- amorphous In-Ga-Zn oxide (In:Ga:Zn = 3:2:1), O atom (bonded to 1 In, 2 Ga and 1 Zn at 1.85 to 2.32 Å), defect-free, quenched sample 7: r2SCAN with semicore states (remark: such values missed their lab check; a learned potential made the glass) C_Q(¹⁷O) 3.23 MHz
- amorphous mixed oxide of indium, gallium and zinc in the atomic proportions 4:1:1, O atom (bonded to 2 In and 2 Zn at 1.97 to 2.29 Å), defect-free, quenched sample 5: r2SCAN with semicore states (remark: such values missed their lab check; a learned potential made the glass; the sign means little, as η is near 1) C_Q(¹⁷O) 1.86 MHz
- amorphous Ga-Zn oxide (Ga:Zn = 1:5), O atom (bonded to 1 Ga and 3 Zn at 1.85 to 2.14 Å), defect-free, quenched sample 6: r2SCAN with semicore states (remark: such values missed their lab check; a learned potential made the glass) C_Q(¹⁷O) -3.41 MHz
- amorphous mixed oxide of indium, gallium and zinc in the atomic proportions 1:2:1, O atom (bonded to 1 In, 2 Ga and 1 Zn; 2.84 Å from the defect) at an O vacancy holding one H (charge -1; as H on metal; the missing O was bonded to 1 In, 1 Ga and 1 Zn; nearest metals In at 1.6 Å, Zn at 1.9 Å, Ga at 2.1 Å, Ga at 3.1 Å and Ga at 3.3 Å): LAK on r2SCAN geometries (remark: such values missed their lab check; a learned potential made the glass; it may ionize in a larger cell; metals trap two of the electrons, and in HSE06 such forms are almost never as stable as charge +1; includes a lasting rearrangement of the glass) C_Q(¹⁷O) 2.27 MHz